First-principles data

Task: estimate the r²SCAN+U result for CrP3O9 in Cc, no. 9.
Answer: spontaneous polarization 0.3 μC cm⁻², upper bound on the polarization switching barrier 2.1 meV/atom, polar double-well depth (upper bound) 2.1 meV/atom and energy of the nonpolar reference structure relative to the polar phase 2.1 meV/atom

Task: estimate the r2SCAN result for Nb2ZrZnO8 in P2, no. 3.
Answer: spontaneous polarization 7.3 μC cm⁻², upper bound on the polarization switching barrier 48.8 meV/atom, polar double-well depth (upper bound) 48.8 meV/atom and energy of the nonpolar reference structure relative to the polar phase 48.8 meV/atom

Q: What does r2SCAN give for Ru2Ba5O10 in C2221, no. 20?
A: The spontaneous polarization is 0.0 μC cm⁻².

Q: What does r2SCAN give for CdZnO2 in Pna21?
A: The spontaneous polarization is 72.9 μC cm⁻², the upper bound on the polarization switching barrier is 48.4 meV/atom, the polar double-well depth (upper bound) is 48.4 meV/atom, the upper bound on the theoretical polarization switching field is 16.3 MV/cm and the energy of the nonpolar reference structure relative to the polar phase is 48.4 meV/atom.

Task: estimate the r2SCAN result for CaBiO3 in R3.
Answer: spontaneous polarization 61.2 μC cm⁻², upper bound on the polarization switching barrier 51.2 meV/atom, polar double-well depth (upper bound) 26.3 meV/atom, upper bound on the theoretical polarization switching field 30.4 MV/cm and energy of the nonpolar reference structure relative to the polar phase 26.3 meV/atom

Q: What does r²SCAN+U give for BaFeF4 in Cmc21?
A: The spontaneous polarization is 11.2 μC cm⁻² and the upper bound on the polarization switching barrier is 23.4 meV/atom.

Q: What does r2SCAN give for BaZnF4 in Cmc21?
A: The spontaneous polarization is 10.2 μC cm⁻², the upper bound on the polarization switching barrier is 12.8 meV/atom, the polar double-well depth (upper bound) is 12.8 meV/atom, the upper bound on the theoretical polarization switching field is 20.9 MV/cm and the energy of the nonpolar reference structure relative to the polar phase is 12.8 meV/atom.
In the lab, BaZnF4 (Cmc21) shows a spontaneous polarisation of 9.7 μC/cm².

Task: estimate the r²SCAN+U result for NaGdCoWO6 in P21.
Answer: spontaneous polarization 18.0 μC cm⁻² and upper bound on the polarization switching barrier 26.9 meV/atom

Task: estimate the r2SCAN result for Cr5InSe8 in Cm, no. 8.
Answer: spontaneous polarization 8.3 μC cm⁻², upper bound on the polarization switching barrier 1.5 meV/atom, polar double-well depth (upper bound) 1.5 meV/atom, upper bound on the theoretical polarization switching field 2.1 MV/cm and energy of the nonpolar reference structure relative to the polar phase 1.5 meV/atom

Task: estimate the r2SCAN result for Sn4Sr4O11 in P1, no. 1.
Answer: spontaneous polarization 22.8 μC cm⁻², upper bound on the polarization switching barrier 31.1 meV/atom, polar double-well depth (upper bound) 31.1 meV/atom, upper bound on the theoretical polarization switching field 24.0 MV/cm and energy of the nonpolar reference structure relative to the polar phase 31.1 meV/atom

Q: What does r²SCAN+U give for brownmillerite AlMnSr2O5?
A: The spontaneous polarization is 2.3 μC cm⁻² and the upper bound on the polarization switching barrier is 15.7 meV/atom.

Q: What does r2SCAN give for ABW-type AlCsSiO4?
A: The spontaneous polarization is 1.2 μC cm⁻², the upper bound on the polarization switching barrier is 0.3 meV/atom, the polar double-well depth (upper bound) is 0.3 meV/atom and the energy of the nonpolar reference structure relative to the polar phase is 0.3 meV/atom.

Q: What does r2SCAN give for ZnSe in R3m, no. 160?
A: The spontaneous polarization is 57.7 μC cm⁻², the upper bound on the polarization switching barrier is 290 meV/atom, the polar double-well depth (upper bound) is 290 meV/atom, the upper bound on the theoretical polarization switching field is 74.8 MV/cm and the energy of the nonpolar reference structure relative to the polar phase is 290 meV/atom.

Task: estimate the r²SCAN+rVV10 result for GaSeS in P1, no. 1.
Answer: spontaneous polarization 72.1 μC cm⁻², upper bound on the polarization switching barrier 186 meV/atom, polar double-well depth (upper bound) 21.4 meV/atom, upper bound on the theoretical polarization switching field 73.3 MV/cm and energy of the nonpolar reference structure relative to the polar phase 21.4 meV/atom

Q: What does r2SCAN give for Zn3Sr4F14 in P-62m, no. 189?
A: The spontaneous polarization is 0.0 μC cm⁻².

Q: What does r²SCAN+rVV10 give for C6H8NNaO5 in Ima2, no. 46?
A: The spontaneous polarization is 4.2 μC cm⁻², the upper bound on the polarization switching barrier is 11.3 meV/atom, the polar double-well depth (upper bound) is 11.3 meV/atom, the upper bound on the theoretical polarization switching field is 66.7 MV/cm and the energy of the nonpolar reference structure relative to the polar phase is 11.3 meV/atom.